crystal & space group & method & result \\
\hline
CsBaP3 & C2/m & r²SCAN+rVV10 & NN P–P separation 2.24 Å; Ba–P nearest-neighbor distance 3.14 Å; Cs–P nearest-neighbor distance 3.49 Å \\
InPdSr$_2$O$_6$ & P2$_1$/c & HSE06 & computed bandgap 0.27 eV \\
In$_4$Rh$_5$Y & P4/mmm & r2SCAN & interband part of Im ε(ω) at a photon energy of 3 eV 9.6; interband part of Im ε(ω) at a photon energy of 5 eV 11 \\
C$_{20}$H$_{13}$BrO$_2$S & P$\bar{1}$ & r²SCAN+rVV10 & Br quadrupolar coupling constant C$_Q$ (absolute value) 550 MHz; highest ν$_{NQR}$(Br) 275 MHz \\